{"compound": "Ru(0001) (clean) vs. a-HfO2 (6.7 OH nm⁻²)", "system": "initial uptake of tetrakis(dimethylamido)hafnium after the inhibitor hexamethyldisilazane (100 Pa; a full layer wherever it stays), precursor at 10 Pa", "method": "transition-state theory on rev-vdW-DF2//r2SCAN+rVV10 (no better than guessing on published processes)", "remark": "this method missed its lab check on sticking probabilities; first steps on ideal surfaces, not a film's selectivity; one patch of a glass that a learned potential made; this approach missed its lab check on selectivity", "log10 of the uptake rate on Ru(0001) over that on HfO2 (150 °C)": -9.3, "log10 of the uptake rate on Ru(0001) over that on HfO2 (250 °C)": -9.6, "log10 of the uptake rate on Ru(0001) over that on HfO2 (350 °C)": -9.5}
{"compound": "gaseous HfCp(NH2)", "system": "name: amido(cyclopentadienyl)hafnium", "method": "ωB97X-D3(BJ)", "shortest Hf-C distance (center to ligand) [Å]": 2.526, "longest Hf-C distance (center to ligand) [Å]": 2.554, "Hf-N distance [Å]": 2.032, "Cp-Hf-N angle [degrees]": 179}
{"compound": "van der Waals stack of two oppositely oriented ZrSe2 monolayers in the AbC AcB arrangement", "system": "at -4% biaxial strain, sites lettered from the bottom, anions in capitals", "method": "optB86b-vdW", "remark": "not checked against measurements; rough, as the gap is nearly or fully closed; sensitive to the choice of valence shells", "interlayer spacing between the facing atomic planes [Å]": 3.061}
{"compound": "single W vacancy at the bcc-W(211) surface", "system": "ideal cut", "method": "PBEsol", "remark": "not checked against measurements", "formation energy (against the bulk) [eV]": 1.20}
{"compound": "rutile phase of TiO2", "system": "(111) film at +0.5% biaxial strain, space group C2/m, the ideal rutile cell's axes a ≤ b, single domain at 0 K and fixed strain", "method": "LDA", "remark": "the same calculation in r2SCAN+rVV10 missed its lab check; undoped rutile TiO2 comes out much too soft", "mean static permittivity": 313, "static permittivity normal to the film": 302, "static permittivity along a": 245, "static permittivity along b": 245, "static permittivity along c": 449}
{"compound": "the gas-phase dissociation SiMeEt⁺ → SiEt + CH3⁺", "method": "ωB97M-V//ωB97X-D3(BJ)", "remark": "not checked against measurements", "dissociation energy at 0 K [eV]": 5.33}
{"compound": "gas-phase DEA channel SiCl(SH) + e⁻ → SiCl + SH⁻", "method": "ωB97M-V//ωB97X-D3(BJ)", "remark": "not checked against measurements", "thermochemical threshold energy at 0 K [eV]": 1.44}
{"compound": "a-SiO2 in the dried state (surface concentration of free OH: 1.4/nm²) with Si sites that are strained and exposed", "system": "reaction MoCl5 → MoCl4* + Cl* at a full inhibitor layer of (dimethylamino)trimethylsilane (bound by SiMe3(NMe2) → SiC3H9* + C2H6N*; 0.7 per nm²), 1.45 nm² cell, gas at 10 Pa", "method": "transition-state theory on rev-vdW-DF2//r2SCAN+rVV10", "remark": "not checked against measurements; one patch of a glass that a learned potential made; the product can fall back, so it assumes a further step that takes 1 s; the slab has a lower form; with estimated vibrations", "log10 of the net rate per site in s⁻¹, ignoring competing reactions (250 °C)": -4.6, "log10 of the net rate per site in s⁻¹, ignoring competing reactions (400 °C)": -6.4, "log10 of the net rate per site in s⁻¹, ignoring competing reactions (550 °C)": -7.7}